Calculations on Cu2InTe3 (space group Imm2) with r²SCAN+rVV10 yield a product of resistivity and electron mean free path along the least favourable axis of 32.2 ×10⁻¹⁶ Ω m². With r2SCAN, we obtain for PrRhSi2 (space group Cmcm) a product of resistivity and electron mean free path along the least favourable axis of 33.7 ×10⁻¹⁶ Ω m². Calculations on Y3Mg3NiPt2 (space group P-62m) with r2SCAN yield a product of resistivity and electron mean free path along the least favourable axis of 26.4 ×10⁻¹⁶ Ω m². Calculations on ScHfNi2Al4 (space group Amm2) with r2SCAN yield a product of resistivity and electron mean free path along the least favourable axis of 81.2 ×10⁻¹⁶ Ω m². Calculations on TiV5Ga2 (space group P-4m2) with r2SCAN yield a product of resistivity and electron mean free path along the least favourable axis of 18.3 ×10⁻¹⁶ Ω m² and a spin polarization of the current of -20 %. With r2SCAN, we obtain for Fe2Pt3Au (space group P4/mmm) a product of resistivity and electron mean free path along the least favourable axis of 13.9 ×10⁻¹⁶ Ω m² and a spin polarization of the current of 37 %. Calculations on Ba2RuRhGa6 (space group Immm) with r2SCAN yield a product of resistivity and electron mean free path along the least favourable axis of 49.9 ×10⁻¹⁶ Ω m². With r²SCAN+rVV10, we obtain for BaAgSn2S6 (space group C2/c) a product of resistivity and electron mean free path along the least favourable axis of 136 ×10⁻¹⁶ Ω m². Calculations on Pd2PtBi2 (space group R-3m) with r2SCAN yield a product of resistivity and electron mean free path along the least favourable axis of 14.6 ×10⁻¹⁶ Ω m². With r2SCAN, we obtain for GdNiGeSi (space group Cmcm) a product of resistivity and electron mean free path along the least favourable axis of 41.7 ×10⁻¹⁶ Ω m². Calculations on HfZrAu (space group P4/mmm) with r2SCAN yield a product of resistivity and electron mean free path along the least favourable axis of 28.5 ×10⁻¹⁶ Ω m². Calculations on SrAu2Al2 (space group I4/mmm) with r2SCAN yield a product of resistivity and electron mean free path along the least favourable axis of 20.4 ×10⁻¹⁶ Ω m². With r2SCAN, we obtain for SrFeNiAs2 (space group I-4m2) a product of resistivity and electron mean free path along the least favourable axis of 67.6 ×10⁻¹⁶ Ω m². Calculations on Zr20Si13 (space group P2/m) with r2SCAN yield a product of resistivity and electron mean free path along the least favourable axis of 41.3 ×10⁻¹⁶ Ω m². With r2SCAN, we obtain for Sr3In3Al (space group C2/m) a product of resistivity and electron mean free path along the least favourable axis of 68.9 ×10⁻¹⁶ Ω m². Calculations on La3Ag4Si2 (space group C2/m) with r2SCAN yield a product of resistivity and electron mean free path along the least favourable axis of 54.8 ×10⁻¹⁶ Ω m².